Simulation summary

r2SCAN meta-GGA predicts that Hg2CdTe3 (No. 164) has a ΔE_f of -0.16 eV/atom. HSE06+D3 predicts that ordered GaI0.5Br0.5 (No. 12) has a calculated direct band gap of 1.303 eV. HSE06+D3(BJ) gives MoSeTe (No. 12) a calculated E_gap of 0.00 eV. r2SCAN meta-GGA predicts that NaMg2AlSe4 (No. 121) has an elastic tensor component C33 of 41.18 GPa, an elastic tensor component C44 of 24.28 GPa, a Poisson's ratio from the Hill-averaged bulk and shear moduli of 0.353, an aggregate compressional wave velocity V_P of 4.346 km s⁻¹, a polycrystalline transverse sound velocity of 2.073 km s⁻¹ and a Θ_D (elastic) of 233.2 K. HSE06@PBE gives Al4GaNP4 (No. 44) (uniaxial strain ∥ [001]: +2%, transverse dimensions constant) a calculated E_gap of 1.29 eV. r²SCAN+D3(BJ) predicts that C7H6FN3O4S2 (No. 1) (under biaxial strain of -1.2% in the (001) plane) (remark: doubtful: the cell isn't fully relaxed) has an effective mass of electrons of 5.21 m_e. HSE06 hybrid DFT predicts that Mg5TeSe4 (Immm) (+2% biaxial strain in the (100) plane) has a volume per atom of 22.1 Å3/atom. LMBJ gives ZrMnO4 (No. 14) (constrained to the TiMnO4 lattice) a max. atomic spin moment m_s of 2.491 μ_B. HSE06 hybrid DFT gives Hf3Fe4Al (No. 166) a volume per atom of 14.3 Å3/atom. DFT (PBEsol) gives MgNi8 (No. 139) (antiferromagnetic order between adjacent (001) planes) a density of states N(E) averaged over approximately E_F ± 0.4 eV of 2.015 states/eV per atom, a max. atomic spin moment m_s of 0.000 μ_B and an energy with respect to the ferromagnetically initialized state of 19.49 meV per Ni atom. DFT (PBEsol) gives ordered Hf0.5Zr0.5Fe2 (No. 216) an elastic tensor component C44 of 94.50 GPa, a max. atomic spin moment m_s of 1.746 μ_B, a Poisson's ratio from the Hill-averaged bulk and shear moduli of 0.306, an aggregate compressional wave velocity V_P of 5.357 km s⁻¹, a polycrystalline transverse sound velocity of 2.833 km s⁻¹ and a Θ_D (elastic) of 394.0 K. MACE-MPA-0 (machine-learned potential) gives DyAgSe2 (No. 166) an isotropic shear modulus μ (Hill approximation) of 12.32 GPa, a VRH-averaged elastic modulus E of 34.16 GPa, an elastic tensor component C11 of 92.76 GPa, an elastic tensor component C12 of 39.01 GPa, an elastic tensor component C13 of 35.54 GPa and an elastic tensor component C33 of 58.69 GPa.